DFT results

[r²SCAN+D3(BJ)] Sc3Al2GaN6 [P3m1]: ΔE_f = -1.55 eV atom⁻¹
[optB88-vdW] InGaSb2Se2Te4 [Pm] (remark: doubtful: it includes the strain energy of another functional's geometry): ΔE_f = -0.22 eV atom⁻¹
[DFT-LDA] VIrGa [I4mm] (remark: doubtful: it includes the strain energy of another functional's geometry): ΔE_f = -0.41 eV atom⁻¹
[r2SCAN meta-GGA] GaSn3C3N [Pm]: ΔE_f = 0.45 eV atom⁻¹
[TM] ZrNiCuSi2 [I-4m2]: ΔE_f = -0.78 eV atom⁻¹
[PET-MAD-S 1.6 (machine-learned potential)] NaClF [I4/mmm]: ΔE_f = -1.94 eV atom⁻¹
[MACE-MPA-0 (machine-learned potential)] NiPd3Zn4As4 [P-43m]: ΔE_f = -0.28 eV atom⁻¹
[DFT-LDA] Sr2SiN2F2 [P-3m1] (remark: doubtful: it includes the strain energy of another functional's geometry): ΔE_f = -2.17 eV atom⁻¹
[r²SCAN+D3(BJ)] AuS2Cl [C2221]: ΔE_f = -0.26 eV atom⁻¹
[rVV10] FrBiF6 [R-3]: ΔE_f = -2.30 eV atom⁻¹
[r2SCAN meta-GGA] RbMgAs3O6 [R3]: ΔE_f = -1.65 eV atom⁻¹
[SCAN+rVV10] Li2BaSe2 [I4/mmm]: ΔE_f = -1.78 eV atom⁻¹
[HSE06 hybrid DFT] BaSr3Ca4Sn4 [Pm]: ΔE_f = -0.75 eV atom⁻¹
[HSE06 hybrid DFT] NaBZrO4 [I-4]: ΔE_f = -2.72 eV atom⁻¹
[HSE06 hybrid DFT] ZrTiMoLi [F-43m] (remark: doubtful: it includes the strain energy of another functional's geometry): ΔE_f = 0.17 eV atom⁻¹
[PET-OMat-S (machine-learned potential)] SrZn2P [I-4m2]: ΔE_f = -0.43 eV atom⁻¹
[HSE06 hybrid DFT] TaMoCo2 [Cmmm] (remark: doubtful: it includes the strain energy of another functional's geometry): ΔE_f = 0.34 eV atom⁻¹
[r2SCAN meta-GGA] ZnPd2Al4 [Cmmm]: ΔE_f = -0.50 eV atom⁻¹
[DFT-LDA] Sc5SbAs4 [Immm]: ΔE_f = -1.39 eV atom⁻¹
[HSE06 hybrid DFT] Mg3BeN2O [P4/mmm] (remark: doubtful: it includes the strain energy of another functional's geometry): ΔE_f = -1.35 eV atom⁻¹
[r2SCAN meta-GGA] Ga4GeBi2Se [I-42m]: ΔE_f = -0.14 eV atom⁻¹
[DFT (PBEsol)] Li2SnPbSe3 [Cm]: ΔE_f = -0.77 eV atom⁻¹
[HSE06 hybrid DFT] CsRbAu2 [P4/mmm] (remark: doubtful: it includes the strain energy of another functional's geometry): ΔE_f = -0.23 eV atom⁻¹
[MACE-MPA-0 (machine-learned potential)] Ba2Au [I4/mmm]: ΔE_f = -0.49 eV atom⁻¹
[HSE06 hybrid DFT] AgGaSnS4 [I-4] (remark: doubtful: it includes the strain energy of another functional's geometry): ΔE_f = -0.54 eV atom⁻¹
[MACE-MPA-0 (machine-learned potential)] KNaTa2O6 [Fm-3m]: ΔE_f = -2.80 eV atom⁻¹
[SOGGA] RbKPtF6 [P312]: ΔE_f = -2.10 eV atom⁻¹
[DFT-LDA] Al2In3P4Sb [R3m]: ΔE_f = -0.28 eV atom⁻¹
[r²SCAN+rVV10] Sr2SnO3Se [Ama2]: ΔE_f = -2.27 eV atom⁻¹
[DFT-LDA] PdNiSi4 [R-3m]: ΔE_f = -0.35 eV atom⁻¹
[MS-PBEl] CaHg2ZnS4 [P3m1] (remark: doubtful: it includes the strain energy of another functional's geometry): ΔE_f = -0.64 eV atom⁻¹
[r2SCAN meta-GGA] LaPdSn [P-6m2]: ΔE_f = -0.97 eV atom⁻¹